Substitutional bismuth on the magnesium site (BiMg) in cubic Mg₃CdTe₄ (space group P4̄3m) (an ordered alloy) was studied in HSE06, where its distance from the Bi atom to its nearest neighbour, Te (charge 0) equals 3.01 Å, its displacement of the Bi atom from the lattice site (charge 0) equals 0.78 Å, its distance from the Bi atom to its nearest neighbour, Te (charge -1) equals 3.03 Å and its displacement of the Bi atom from the lattice site (charge -1) equals 1.06 Å.